The Mo interstitial in GaN (charge +3, spin 3/2, about Cs symmetry, nucleus: Ga with 4 N at 1.81 to 2.07 Å and 1 Mo at 2.44 Å, 2.44 Å from the atom with the most spin, mean of 2 alike) was studied in hybrid DFT (HSE06) (remark: the isotropic part lacks core polarization), where its ⁶⁹Ga A-tensor eigenvalue of least magnitude equals -27.4 MHz, its middle principal value of A(⁶⁹Ga) by magnitude equals -34.8 MHz and its largest-magnitude principal value of the ⁶⁹Ga hyperfine tensor equals -36.0 MHz.